{"formula": "silver metagermanate", "sg": "P2_12_12_1", "xc": "r²SCAN", "volume [Å³ per atom]": 14.3}
{"formula": "TaAlAgLaO6", "sg": "F-43m", "xc": "HSE06", "volume [Å³ per atom]": 11.6}
{"formula": "SnGe6Si", "sg": "I-42m", "xc": "r2SCAN+rVV10", "volume [Å³ per atom]": 23.5}
{"formula": "Co5K3O10", "sg": "C222_1", "xc": "r2SCAN+U+rVV10", "volume [Å³ per atom]": 11.8}
{"formula": "Al2N", "sg": "P3m1", "xc": "r²SCAN", "volume [Å³ per atom]": 12.7}
{"formula": "Au7Pd3", "sg": "P3", "xc": "r²SCAN", "volume [Å³ per atom]": 16.7}
{"formula": "WBaS4", "sg": "Pnma", "xc": "r2SCAN+rVV10", "volume [Å³ per atom]": 27.4}
{"formula": "BeAc2O4", "sg": "P2_1/c", "xc": "r²SCAN", "volume [Å³ per atom]": 13.7}
{"formula": "Ir2MgO6", "sg": "P4_2/mnm", "xc": "r²SCAN", "volume [Å³ per atom]": 10.5}
{"formula": "GaMn2CuO6", "sg": "C2/c", "xc": "r2SCAN+U", "volume [Å³ per atom]": 11.2}
{"formula": "chalcopyrite AlInAs2", "xc": "r²SCAN", "volume [Å³ per atom]": 25.4}
{"formula": "Rb4P2S6", "sg": "P21/c", "xc": "r2SCAN+rVV10", "volume [Å³ per atom]": 29.6}